- clean TiN(100), Mo(C6H6)2 adsorbed on a full inhibitor layer of bis(dimethylamino)dimethylsilane (bound by SiMe2(NMe2)2 → SiC4H12N* + C2H6N*; 1.1 per nm²), less one molecule per cell,, surface cell area 1.78 nm², p = 10 Pa: transition-state theory on rev-vdW-DF2//r2SCAN+rVV10 (remark: not checked against measurements; a structure isn't fully relaxed; its electronic state is in doubt; with estimated vibrations) log10 of the equilibrium fractional coverage by the intact molecule, ignoring reactions (250 °C) -5.7
- a-Si₃N₄ surface bearing 4.3 NH₂ groups and 4.3 NH groups per nm², tricarbonyl(trimethylenemethane)ruthenium adsorbed on a full inhibitor layer of acetic acid (bound by AcOH + NH2* → C2H3O2* + NH3; 4.3 per nm²), surface cell area 1.16 nm², p = 10 Pa: transition-state theory on rev-vdW-DF2//r2SCAN+rVV10 (remark: not checked against measurements; one patch of a glass that a learned potential made; the slab has a lower form; with estimated vibrations) log10 of the equilibrium fractional coverage by the intact molecule, ignoring reactions (250 °C) -9.1
- amorphous SiO₂ with 4.1 OH/nm², 3-hexyne adsorbed, surface cell area 1.45 nm², p = 10 Pa: transition-state theory on r2SCAN+rVV10 (remark: not checked against measurements; one patch of a glass that a learned potential made; the slab has a lower form) log10 of the equilibrium fractional coverage by the intact molecule, ignoring reactions (250 °C) -4.7
- bare Mo(110), bis(ethylbenzene)molybdenum adsorbed on a full inhibitor layer of pyridine (bound by pyridine → C5H4N* + ½ H2; 4.6 per nm²), less one molecule per cell,, 1.54 nm² cell, gas at 10 Pa: transition-state theory on rev-vdW-DF2//r2SCAN+rVV10 (remark: not checked against measurements; a structure isn't fully relaxed; with estimated vibrations) log10 of the equilibrium fractional coverage by the intact molecule, ignoring reactions (250 °C) -10.3
- clean Cu(111) surface, tetrakis(dimethylamido)hafnium adsorbed on a full inhibitor layer of pyridine (bound by pyridine → C5H4N* + ½ H2; 4.7 per nm²), less one molecule per cell,, surface cell area 1.48 nm², p = 10 Pa: transition-state theory on rev-vdW-DF2//r2SCAN+rVV10 (remark: not checked against measurements; with estimated vibrations) log10 of the equilibrium fractional coverage by the intact molecule, ignoring reactions (250 °C) -8.6
- clean Ru(0001) surface, tetrakis(dimethylamido)titanium adsorbed on a full inhibitor layer of butanethiol (bound by BuSH → C4H9S* + ½ H2; 5.7 per nm²), less one molecule per cell,, surface cell area 1.57 nm², p = 10 Pa: transition-state theory on r2SCAN+rVV10 (remark: not checked against measurements; with estimated vibrations) log10 of the equilibrium fractional coverage by the intact molecule, ignoring reactions (250 °C) -9.6
- amorphous HfO₂ with 6.7 OH/nm², HfCl4 adsorbed on a full inhibitor layer of bis(dimethylamino)dimethylsilane (bound by SiMe2(NMe2)2 + H* → SiC4H12N* + C2H7N; 1.7 per nm²), surface cell area 1.19 nm², p = 10 Pa: transition-state theory on HSE06-D3(BJ)//r2SCAN+rVV10 (remark: not checked against measurements; one patch of a glass that a learned potential made; with estimated vibrations) log10 of the equilibrium fractional coverage by the intact molecule, ignoring reactions (250 °C) 0.0
- amorphous Al₂O₃ with 7.2 OH/nm², Mo(CO)6 adsorbed on a full inhibitor layer of 1,2,4-triazole (bound by triazole + OH* → C2H2N3* + H2O; 2.7 per nm²), surface cell area 1.11 nm², p = 10 Pa: transition-state theory on HSE06-D3(BJ)//r2SCAN+rVV10 (remark: not checked against measurements; one patch of a glass that a learned potential made; the slab has a lower form; with estimated vibrations) log10 of the equilibrium fractional coverage by the intact molecule, ignoring reactions (250 °C) -5.1
- amorphous TiO2 with 4.1 OH per nm², tricarbonyl(trimethylenemethane)ruthenium adsorbed on a full inhibitor layer of butanethiol (bound by BuSH + OH* → C4H9S* + H2O; 2.7 per nm²), less one molecule per cell,, 1.46 nm² cell, gas at 10 Pa: transition-state theory on ωB97M-V//r2SCAN+rVV10 (remark: not checked against measurements; one patch of a glass that a learned potential made; with estimated vibrations) log10 of the equilibrium fractional coverage by the intact molecule, ignoring reactions (250 °C) -8.0
- clean W(110) surface, tricarbonyl(trimethylenemethane)ruthenium adsorbed on a full inhibitor layer of aniline (bound by aniline → C6H6N* + ½ H2; 2.0 per nm²), less one molecule per cell,, surface cell area 1.48 nm², p = 10 Pa: transition-state theory on optB88-vdW//r2SCAN+rVV10 (remark: not checked against measurements; the adsorbed molecule has taken so much charge that it has all but reacted; with estimated vibrations) log10 of the equilibrium fractional coverage by the intact molecule, ignoring reactions (250 °C) 0.0